Q: What does DD-PBE0 on HSE06 geometries give for Ag on Si's site in 3C-SiC (space group F-43m) (3C polytype, charge -1, spin 1, about C3v symmetry, nucleus: Ag with 4 C at 2.12 to 2.15 Å, part of the defect, 2.15 Å from the atom with the most spin) (remark: transition-metal guests' couplings missed their lab check; the orbital term is left out, and may be large)?
A: The (A∥ − A_iso)/2 for ¹⁰⁷Ag is 10.5 MHz.